Calculated properties

Pb$_2$SnS$_2$Se (Imm2), +2% uniaxial strain along [100], other dimensions held / DFT-LDA / E$_{strained}$ − E$_{unstrained}$ 3.217 meV per atom / σ (uniaxial, tension positive) 2.045 GPa
V$_2$SeS (C2/m) / rev-vdW-DF2 / calculated band gap 0.00 eV
ScNbSi (Fmmm), +2.25% shear strain between [001] and [010] / DFT (r2SCAN) / calculated band gap 0.00 eV
L12 AuAg$_3$ (Pm-3m) / DFT (r2SCAN) (remark: doubtful: it includes the strain energy of another functional's geometry) / heat of formation -0.05 eV per atom
Pb$_3$Si$_3$C$_4$Ge$_2$ (P3m1), -3% uniaxial strain along [1-100] / rev-vdW-DF2 / electronic density of states near the Fermi level (within about 0.4 eV) 0.190 states/eV per atom / E$_{strained}$ − E$_{unstrained}$ 6.575 meV per atom / σ (uniaxial, tension positive) -4.252 GPa
Ni$_6$AuCu$_2$Sn$_3$ (Immm), -2% biaxial strain in the (100) plane / MACE-MPA-0 (machine-learned potential) / E$_{strained}$ − E$_{unstrained}$ 8.384 meV per atom / average in-plane stress (tensile positive) -5.090 GPa
scandium orthotantalate (I4$_1$/a), +3.38% shear strain between [110] and [001] / DFT (PBE) (remark: doubtful) / CBM effective mass 2.15 m_e
Cs2MoNaF6 (Fm-3m) / DFT (PBE) / ρ 4.545 g/cm3 / mean nearest-neighbor separation 2.337 Å / lattice parameter a 8.999 Å / avg. NN distance at the Na site (6 neighbors) 2.416 Å
V$_4$Si$_3$Ge (Pmmm) / PET-OMAD-S (machine-learned potential) / heat of formation -0.33 eV per atom
Li$_2$TaSbO$_6$ (P4/m) / DFT (PBE) / lattice parameter a 5.413 Å / c-axis length 3.945 Å / ρ 5.927 g/cm3 / mean nearest-neighbor separation 2.064 Å / minimum distance from O to its nearest neighbors 1.972 Å / d$_{max}$ from O to its first coordination shell 1.993 Å
HfSn$_3$O$_8$ (Cmmm), -1.5% biaxial strain in the (001) plane, other dimensions held / DFT (PBE) / frequency of the lowest Γ-point optical mode (negative values denote imaginary frequencies) 92.52 1/cm / relative permittivity ε$_r$ (electronic contribution, averaged over directions) 4.484 / isotropically averaged refractive index n(λ → ∞) 2.118
CsCl-type TiZn / DFT-LDA / volume 14.4 Å^3/atom
Li$_3$TlTe$_3$ (Pm-3m), -0.5% biaxial strain in the (111) plane / MACE-MPA-0 (machine-learned potential) / volume 31.7 Å^3/atom
MoH (P42/mmc) / SevenNet-l3i5 (machine-learned potential) (remark: doubtful: it relaxed to a cell whose proportions differ from the given one's by over 8%) / volume 9.8 Å^3/atom
BaAl$_2$ (Fd-3m) / optB88-vdW / volume 26.4 Å^3/atom
Mg$_2$CdZnO$_4$ (P3m1), +2.4% biaxial strain in the (11-20) plane / DFT-LDA / E$_{strained}$ − E$_{unstrained}$ 7.267 meV per atom / average in-plane stress (tensile positive) 4.031 GPa